Computed values

* tetragonal Ga₂Te₅ in #87: r2SCAN formation energy from the elements -0.30 eV per atom